Calculated properties

crystal, space group, case, method, remark, result
splitting of adsorbed CO into adsorbed carbon and oxygen atoms on the (101̄5) surface of ruthenium already carrying 14.8 oxygen atoms per square nanometer, -, periodic surface cell of 1.35 square nanometres, harmonic transition-state theory on r²SCAN+rVV10//rev-vdW-DF2, "the same calculation in rev-vdW-DF2 missed its lab check on clean surfaces' barriers; the surface itself rearranges; the layer rearranges into a higher form than its reference, and a lower one may exist; the barrier may be too high, as the path starts above the reactants' lowest state; the search may have missed a lower arrangement of the layer", "log10 of the backward rate constant in s⁻¹ (300 °C, per site at unit coverages) 5.0"
the second transition state in the aqueous oxidation of the Si-Si bond of Si(OH)-Si across the dimer of a nine-atom cage cut from Si(100) and capped with H (a cluster model of silicon) by H2O2, -, "3 further explicit waters, etchant at 1 mol/L, multistep oxidation; at this point: Si-O forms, Si-Si breaks, O-O breaks and 2 H transfers", B3LYP-D4/C-PCM, -, Si-Si distance (bond to the leaving group) 2.555 Å; magnitude of the imaginary frequency 335 cm-1
free-standing (100) slab of tetragonal (P42/nmc) HfO₂ with 5 cation layers, -, "indices based on a 3.6 × 3.6 × 5.2 Å unit cell, bare surfaces", r²SCAN+rVV10, the same calculation in HSE06 missed its lab check; the k-mesh can miss a band edge, "ionisation energy (from the bulk band edge, mean of both faces) 6.19 eV"
an O vacancy in amorphous In-Ga oxide (In:Ga = 1:1), -, 180-atom sample no. 8, DD-PBE0 + transition-state theory with r²SCAN prefactors, a learned potential made the glass; not checked against measurements, "log10 of the defect's diffusivity in cm²/s (at 100 °C, Fermi level at the conduction band minimum, with trapping at charge 0) -26.2; log10 of the defect's diffusivity in cm²/s (at 200 °C, Fermi level at the conduction band minimum, with trapping at charge 0) -20.6; log10 of the defect's diffusivity in cm²/s (at 300 °C, Fermi level at the conduction band minimum, with trapping at charge 0) -17.0; log10 of the defect's diffusivity in cm²/s (at 400 °C, Fermi level at the conduction band minimum, with trapping at charge 0) -14.5"
aqueous cleavage of the Si-O bond of Si(C2H5)(OH)2-OSiH3 (a cluster model of a low-k film or a silane's monolayer) by water (helped by H3PO4), -, "extra explicit waters: 3, etchant: 1 M, mechanism: associative", ωB97M-V/C-PCM//B3LYP-D4, this method missed its lab check; the change with temperature is unreliable, "log10 of the Eyring rate per bond in s⁻¹ (80 °C, 1 mol/L of etchant) -5.1; log10 of the Eyring rate per bond in s⁻¹ (160 °C, 1 mol/L of etchant) -4.0"
a free-standing (001) film of 6 cation layers cut from polar orthorhombic (Pca21) ZrO2, -, "polar axis c, with 4 H2O taken up on each face and 1 × (H⁺ taken off on the positive face and H⁺ added on the negative face) per 27 Å² cell", PBEsol on r²SCAN+rVV10 geometries, "not checked against measurements; rough, as the bare film leaves this phase", "energy change from the bare film (per cell, taking up H2O, negative if favorable) -8.903 eV"
"silicon (100) surface, 2×1 dimer reconstruction, with one hydrogen atom on each dimer atom", -, "reaction Hf(MeCp)2Me2 → Hf(MeCp)2Me* + Me* (opening one of the surface's Si-Si bonds; Hf(MeCp)2Me2 = dimethylbis(methylcyclopentadienyl)hafnium), 1.18 nm² periodic slab model", r²SCAN+rVV10, this method missed its lab check on barriers; a lower path may exist; a structure isn't fully relaxed; crowded by its periodic images, activation barrier (from the adsorbed state) 1.75 eV; transition-state energy (relative to the separated reactants) 1.19 eV
Ir(111) slab with a p(2×2) array of O adatoms in threefold fcc positions (¼ monolayer), -, "O atom (bonded to 2 H, and to Ir of the surface) of intact adsorbed H2O, surface coverage 0.98 nm⁻²", r²SCAN ΔSCF on r²SCAN+rVV10 geometries, -, "core-level O 1s binding energy (from the Fermi level, calibrated to one measured line) 533.49 eV"
NiAl (nickel monoaluminide), Pm3̄m, "APB on (112), fault vector 1/2[111̄]", RPBE on r²SCAN geometries, the same calculation in r2SCAN missed its lab check, fault energy 710 mJ/m²
"freestanding (101)-oriented Hf₀.₅Zr₀.₅O₂ thin film 3 cation layers thick, cut from the ferroelectric orthorhombic Pca2_1 phase", -, "alternately stacked Hf and Zr planes, polar direction parallel to c, bare faces designated by the polarization of the bulk-truncated slab", r²SCAN+rVV10, "not checked against measurements; the film left that phase as it relaxed, and what it became depends on the search", "excess energy per surface area (mean of both faces, relative to the crystal) 1.891 J/m²; energy relative to the bulk monoclinic (P21/c) phase 1486.5 meV per cation; vacuum level at the polarization's positive face minus that at its negative face 0.07 eV"
a-InGaZnO (In:Ga:Zn = 3:1:2), -, "O atom (bonded to 1 In, 1 Ga and 1 Zn; 2.85 Å from the defect) at an O vacancy holding one H (charge -1; as H on metal; the missing O was bonded to 2 In and 1 Ga; nearest metals Ga at 1.8 Å, In at 2.2 Å, In at 2.4 Å, Ga at 3.4 Å and Zn at 3.5 Å)", HSE06 on r²SCAN geometries, "such values missed their lab check; a learned potential made the glass; it may ionize in a larger cell; metals trap two of the electrons, and in HSE06 such forms are almost never as stable as charge +1", quadrupole coupling C_Q of ¹⁷O 5.43 MHz
"otherwise clean Si0.5Ge0.5(001)-2×1, strained to the lattice of Si (−2.0%)", -, "reaction SiCl2* → SiCl* + Cl* (decomposition of an adsorbed fragment; the group's Cl moves to a surface Ge atom that is bonded to its site) bridging neighbouring atoms of two dimers in one row (Si and Si), 2.36 nm² cell", r²SCAN+rVV10, one random arrangement of the alloy; the reference surface relaxed to a lower form, Cl-Ge distance at the transition state (a bond that the reaction forms) 2.31 Å; Si-Cl distance at the transition state (a bond that the reaction breaks) 2.88 Å; lower bound on the transition state's imaginary frequency 113 cm-1